## strontium dicarbide-II (C2/c, No. 15)
r²SCAN results
density: 3.21 g/cm^3
signed distance to the hull of all other phases (positive above): 7 meV/atom
E_coh: 5.82 eV/atom
measured: SrC2 (tetragonal, I4/mmm): density = 3.2 g/cm³

## Ca2TcSiO6 (P21/c)
HSE06 results
computed band gap E_g: 2.73 eV

## (001) TaBiCl8 surface (C2/c, No. 15)
r2SCAN+rVV10 results
γ_surf: 0.16 J/m²

## SnFe2Ge (P-3m1, No. 164)
r²SCAN results
remark: the magnetic order is undecided
magnetic moment: 0.83 μ_B/atom

## WTaAlO7 (Pnna, No. 52)
r2SCAN+rVV10 results
magnetic moment: 0.00 μ_B/atom

## SnHg2Se2 (R-3m, No. 166), treated as non-magnetic
r2SCAN+rVV10 results
density: 9.03 g/cm^3
E_coh: 2.31 eV/atom
total DOS at the Fermi energy: 0.423 per eV per atom

## CuHg3AlO5 (P21/c)
r2SCAN+rVV10 results
density: 9.80 g/cm^3
signed distance to the hull of all other phases (positive above): 80 meV/atom
E_coh: 3.58 eV/atom
total DOS at the Fermi energy: 0.10 per eV per atom

## Si16C16HCl (P3m1, No. 156)
r²SCAN results
density: 3.10 g/cm^3
signed distance to the hull of all other phases (positive above): 17 meV/atom
E_coh: 6.21 eV/atom